Computed values

Calculations on CH$_{2}$OH(ad) on a Mo(110) slab preloaded with 2.3 C5H4Et groups per nm² (1.75 nm² surface supercell) with rev-vdW-DF2 yield a d(C_ads–Mo_surf), shortest of 2.24 Å, a d(H_ads–Mo_surf), shortest of 2.16 Å, a d(O_ads–Mo_surf), shortest of 2.29 Å, a largest C-H bond length inside the adsorbate of 1.13 Å, a C–O bond length in the adsorbate of 1.50 Å and an O–H bond length in the adsorbate of 0.98 Å.